First-principles data

CuZr2N in R-3m, rhombohedral by DFT-PBEsol → calculated band gap 0.00 eV
Al4N3Sb in P3m1, trigonal, at 3 GPa by DFT-HSE06 → calculated band gap 0.00 eV
NaCl-type MgTe by DFT-PBEsol → calculated band gap 0.43 eV [measured: MgTe (phase not stated): band gap 3.5 eV (approximate)]
PdSnS2 in R-3m, rhombohedral by BLYP → calculated band gap 0.00 eV
Ba2GaO3Cl in P4/nmm, tetragonal, with the lattice vectors of Ba2ScO3Cl by DD-RSH-CAM → calculated band gap 4.37 eV
Li2InGaTe4 in I-4, tetragonal by DD-PBE0 → calculated band gap 2.49 eV
PbGeSi6 in Amm2 by GFN1-xTB (tight binding) → calculated band gap 0.00 eV
TiV3C4 in Pmm2, orthorhombic by DFT (LDA) → calculated band gap 0.00 eV
OsGa2 in I4/mmm by DFT-r2SCAN → calculated band gap 0.00 eV
In5GaNP4As in R3, rhombohedral by DFT-HSE06 → calculated band gap 0.79 eV
B2NAs in Pmn21, orthorhombic, with the lattice vectors of B2NP by DFT-HSE06 (remark: doubtful) → calculated band gap 0.35 eV
Cs2CaCd2Te4 in C2/m, monoclinic by DFT-r2SCAN → calculated band gap 1.96 eV